Simulation summary

Q: What does r2SCAN give for Ta2C3 (R-3m)?
A: The bulk modulus is 282 GPa.

Task: estimate the r2SCAN result for SrLa$_2$Cu$_2$O$_7$ (#139).
Answer: calculated band gap 0.2 eV

Task: estimate the r2SCAN result for Fe4CoGeAs3 (Cm).
Answer: density 6.99 g/cm³, cohesive energy 3.98 eV/atom and states at Fermi level 0.332 per eV per atom

Q: What does r2SCAN give for Ac$_2$PS (#166)?
A: The volume is 30 Å³ per atom.

Task: estimate the the study of a defect (r2SCAN+rVV10, against HSE06's band edges) result for an interstitial H atom in CsCuPd$_3$Se$_4$ (#156).
Answer: defect's formation energy in mid-gap, under the growth that favours it 1.52 eV

Task: estimate the r2SCAN result for the Ga$_4$GeAs$_3$(111) surface (#215) (remark: on the Ga side of (111), next to Ga).
Answer: energy of H2O's fragments side by side in r2SCAN -1.31 eV

Q: What does r2SCAN give for RaAcS2 (I41/amd)?
A: The density is 6.77 g/cm³, the energy above competing phases is 63 meV/atom, the cohesive energy is 4.94 eV/atom and the states at Fermi level is 0.39 per eV per atom.

Task: estimate the r2SCAN result for LaRu$_3$RhAs$_{12}$ (#148).
Answer: formation energy -0.6 eV per atom